{"formula": "triclinic lead niobium selenide (PbNb12Se16)", "sg": "P-1, No. 2", "xc": "r2SCAN+rVV10", "volume [A^3/atom]": 21}
{"formula": "SrMg2Ga2N4", "sg": "P4/m", "case": "carriers: holes", "xc": "HSE06", "hole mass mh along the lowest-mass direction with the HSE06 hybrid functional [m₀]": 0.69, "HSE06-calculated hole mass mh along the highest-mass direction [m₀]": 9.05, "assured HSE06 hole DOS effective mass [m₀]": 2.69, "Nv*K* for holes (HSE06)": 2.7, "assured hole Fermi surface complexity factor (HSE06)": 1.9, "smallest HSE06-calculated vertical energy distance from the hole band to the next band near the VB edge [eV]": 0.02}
{"formula": "Cd4SeS3", "sg": "Pmn21", "case": "interstitial F", "xc": "r2SCAN+rVV10", "relaxation volume of one F interstitial [Å³]": 0.0, "change in total cell magnetisation on addition of one fluorine atom [μ_B]": 0.00}
{"formula": "cubic Mo3Rh intermetallic", "sg": "Pm-3n, No. 223", "case": "no spin", "xc": "r2SCAN", "density [g/cm3]": 10.67, "cohesive energy per atom [eV/atom]": 5.57, "DOS at EF [per eV per atom]": 1.31}